According to RPBE on r2SCAN geometries, Cr substituting for Ru at the (112) antiphase boundary in RuAl in Pm-3m, #221 (displacement vector 1/2[11-1], after lateral displacement from the ideal structure) (remark: not checked against measurements) has a segregation energy at the site closest to the fault plane (negative = bound) of -0.622 eV.